{"formula": "clean Ge(100)-p(2×2) surface with asymmetric dimers", "case": "surface Ge atom (bonded to 3 Ge, and to N of the adsorbate; 0.5 Å below the adsorbate-free surface's top heavy atom; one of 2 alike) beside the adsorbed product of the step Ti(NMe2)4 → Ti(NMe2)3* + NMe2*, θ = 0.78 nm⁻²", "xc": "r2SCAN ΔSCF on r2SCAN+rVV10 geometries", "remark": "its lab check passed, but had no case like this; a 3p hole stands in for the 3d one; the product may have lower forms", "core-level Ge 3d5/2 binding energy (from the vacuum level of the adsorbate-free surface, calibrated to one measured line) [eV]": 33.89, "core-level Ge 3d5/2 binding-energy shift (relative to the substrate's own line) [eV]": 0.09, "initial-state part of the Ge 3d5/2 shift (relative to the substrate's own line) [eV]": -0.05, "final-state (screening) part of the Ge 3d5/2 shift (relative to the substrate's own line) [eV]": 0.14}